Computed values

When ordered Ba0.5Sr0.5O (Cmmm) is calculated with PBEsol (remark: doubtful: the cell and its end members may not have kept one structure), the mixing energy relative to BaO and SrO in the P42/mnm structure is 5.064 meV/atom.
When ordered Ba0.75Sr0.25O (Amm2) is calculated with MACE-MPA-0 (machine-learned potential) (remark: doubtful: the cell and its end members may not have kept one structure), the mixing energy relative to BaO and SrO in the P42/mnm structure is 5.042 meV/atom.